First-principles data

Within HSE06 with r2SCAN's spin-orbit shift, a bilayer with MoxW1−xS2 (x = 0.75) on top of MoS2 is found to have a calculated energy gap of the bottom layer of 2.074 eV and a calculated energy gap of the top layer of 2.064 eV.
Within r2SCAN+rVV10 with HSE06 band edges, AgMg(110) on top of MgO(001) is found to have a Schottky barrier to the conduction band of 3.03 eV.
Within r2SCAN, TaSi2 in contact with Si(100) is found to have an interfacial energy σ of 1.56 J m⁻².
Within r2SCAN+rVV10, Cu(001) on top of C49-type TiSi2(111) (remark: this method failed its lab check) is found to have an ideal work of separation (W_sep) of 2.94 J m⁻², a work of adhesion W_ad (at most 2γ_metal) of 2.94 J m⁻² and a contact angle of 63 deg.
a bilayer with MoxW1−xSe2 (x = 0.75) on top of SnS was studied in r2SCAN+rVV10 with HSE06 band edges (remark: this method failed a lab check: barrier for holes), where its VBM of the bottom layer relative to the top layer equals 0.400 eV.
B2 YAg(110) deposited on hexagonal MnBi(10-10) was studied in r2SCAN+rVV10, where its separation work equals 1.82 J m⁻², its shortest nearest-neighbor distance across the interface equals 2.88 Å and its contact potential across the interface equals -0.96 eV.
Within r2SCAN+rVV10, hexagonal CdS(10-10) deposited on tetragonal SnO2(110) is found to have a separation work of 1.21 J m⁻², a distance between the closest film and substrate atoms of 2.17 Å and an interface dipole of -0.99 eV.
R-3c AlF3(10-14) on P4/mmm TiAl(101) was studied in r2SCAN+rVV10 (remark: this method missed its lab check), where its bulk static dielectric constant of the film material along the film normal equals 4.94 and its bulk-crystal electronic permittivity of the film material in the film's out-of-plane direction equals 1.98.
F-43m AlP(100) on I4/mmm Sr4As2O(001) was studied in r2SCAN+rVV10, where its separation work equals 1.32 J m⁻², its shortest nearest-neighbor distance across the interface equals 2.41 Å and its interface dipole equals 1.36 eV.
Within r2SCAN, the SiO1.45N0.36/Si3Ge interface (remark: a learned potential made the glass; this method failed its lab check) is found to have an insulator density of 2.407 g/cc and an insulator's high-frequency relative permittivity ε_∞ of 2.474.
Fm-3m ThP(100) on Fd-3m TiW(100) [bcc (100)] was studied in r2SCAN+rVV10, where its separation work equals 2.46 J m⁻², its shortest nearest-neighbor distance across the interface equals 2.50 Å and its contact potential across the interface equals -0.94 eV.
Within r2SCAN+rVV10 with HSE06 band edges, a tetragonal CuInS2(101)/tetragonal ZnSiAs2(101) stack, fit 2 (remark: this method missed its lab check) is found to have a VBM of the film relative to the substrate of -0.52 eV and a CBM of the film relative to the substrate of -1.02 eV.
Within r2SCAN, Al(001)/Ge(001) interface with C on the Ge site (1.55×10¹⁴/cm²) (remark: another sort of site lies lower; an idealized interface; this method failed its lab check) is found to have a total energy with the impurity replacing Ge in the interior of Ge minus that with it at the main interface site of 0.99 eV, an energy for Ge-site substitution in the sixth atomic plane of Ge with respect to the main interfacial site of 0.97 eV, a site energy when replacing a host atom in the third germanium atomic layer, with the main interface site taken as zero of 0.81 eV, an energy at the substitutional site in the second Ge atomic layer relative to the main interface site of 0.78 eV, an energy on the substitutional site in the first atomic layer of Ge relative to the main interface site of 0.23 eV and a site preference energy for Ge substitution in the interface, measured from the main interface site of 0.00 eV.
orthorhombic Si2N2O(010) deposited on fcc Ni(111) was studied in r2SCAN+rVV10 (remark: this method missed its lab check), where its out-of-plane electronic dielectric constant of the film equals 3.27.
the Ti0.6Zn0.4O1.37N0.15/GaN interface was studied in dielectric-dependent PBE0 (remark: a learned potential made the glass), where its calculated dielectric film band gap (E_g) equals 4.291 eV.
Within r2SCAN with HSE06 band edges, Sr on CdS(000-1) (remark: this method failed a lab check: a barrier's change between two contacts on one III–V crystal; this method failed a lab check: a barrier's change between two nitrides or other such compounds on Si or Ge) is found to have a Schottky barrier to the conduction band of -0.53 eV and a Schottky barrier to the valence band of 2.69 eV.
Within r2SCAN+rVV10, tetragonal TaMoN(001) deposited on body-centered tetragonal In(110) is found to have a separation work of 1.19 J m⁻², a shortest nearest-neighbor distance across the interface of 3.02 Å and a contact potential across the interface of -1.45 eV.
Within r2SCAN+rVV10, hexagonal Tm(10-11) deposited on c-BN(110) is found to have a shortest nearest-neighbor distance across the interface of 2.27 Å and an interface dipole of -1.51 eV.
BL CrCu2S4 was studied in r2SCAN+rVV10, where its normal traction–separation stiffness equals 63.4 GPa/nm, its in-plane interlayer spring constant per unit area (k_∥) equals 25.4 GPa/nm and its spacing between the closest atomic planes of the two layers equals 2.434 Å.
Within r2SCAN+rVV10, fcc Ni(111) deposited on hexagonal SrCuAs(0001) is found to have a shortest nearest-neighbor distance across the interface of 2.92 Å and an interface dipole of 2.76 eV.
a tetragonal AcOBr(001)/tetragonal FeGa3(001) stack was studied in r2SCAN+rVV10 with HSE06 band edges, where its VBM of the film relative to the substrate equals -2.80 eV and its CBM of the film relative to the substrate equals 1.47 eV.
Within r2SCAN+rVV10 with HSE06 band edges, a tetragonal BaCu2O2(100)/monoclinic BiO2(100) stack is found to have a VBM of the film relative to the substrate of 1.50 eV and a CBM of the film relative to the substrate of 1.77 eV.
a substitutional Ga impurity (Ge or Si site) at the Si0.5Ge0.5-on-Si(001) interface (1.69×10¹⁴/cm²) was studied in r2SCAN (remark: the alloy is an ordered stand-in), where its interfacial segregation energy (Si bulk reference) equals -0.28 eV, its dopant energy at the interface relative to that in bulk Si0.5Ge0.5 equals 0.06 eV and its partitioning energy (bulk Si0.5Ge0.5 minus bulk Si) equals -0.34 eV.
Within r2SCAN+rVV10, Pmc21 AlGaN2(010) on Fm-3m Ni(100) (remark: this method missed its lab check) is found to have an out-of-plane electronic dielectric constant of the film of 4.76.
the tetragonal TiAlN2(001) [rock salt (100)]/tetragonal Cu2CdSnS4(001) contact was studied in r2SCAN+rVV10 with HSE06 band edges (remark: this method failed a lab check: a barrier's change between two metals on one substrate), where its Schottky barrier to the conduction band equals 0.46 eV and its Schottky barrier to the valence band equals 0.61 eV.
I-4 Ni3P(110) on Fm-3m Au(100) was studied in r2SCAN+rVV10, where its separation work equals 2.55 J m⁻², its shortest nearest-neighbor distance across the interface equals 2.55 Å and its contact potential across the interface equals -0.33 eV.
PdCu in contact with 6H-SiC(0001) was studied in r2SCAN, where its interfacial energy σ equals 1.07 J m⁻².
the hexagonal Nb2AlC(0001)/cubic SrMnO3(111) contact was studied in r2SCAN+rVV10 with HSE06 band edges (remark: this method failed a lab check: a barrier's change between two metals on one substrate), where its Schottky barrier to the conduction band equals 0.37 eV and its Schottky barrier to the valence band equals 1.58 eV.
a β-(AlxIn1−x)2O3 (x = 0.75)/β-(AlxGa1−x)2O3 (x = 0.25) heterostructure, (−201) orientation, at the in-plane lattice constant of β-Al0.5Ga1.5O3 was studied in a dielectric-dependent hybrid with spin–orbit coupling, where its CBM of the second layer relative to the first layer equals -0.575 eV, its calculated energy gap of the first layer equals 6.102 eV and its calculated energy gap of the second layer equals 5.554 eV.
orthorhombic Al2TiO5(010) deposited on cubic ZnSe(110) was studied in r2SCAN+rVV10, where its separation work equals 0.37 J m⁻², its shortest nearest-neighbor distance across the interface equals 2.09 Å and its interface dipole equals 0.33 eV.
Within r2SCAN+rVV10, Pt(111) on top of NaCl(110) (remark: this method failed a lab check: a work of adhesion's change between two substrates) is found to have an ideal work of separation (W_sep) of 0.66 J m⁻², a work of adhesion W_ad (at most 2γ_metal) of 0.66 J m⁻² and a contact angle of 133 deg.
Within r2SCAN+rVV10, MAX-phase Ti2AlN(0001) deposited on trigonal HfSe2(0001) is found to have a shortest nearest-neighbor distance across the interface of 2.48 Å and an interface dipole of -0.06 eV.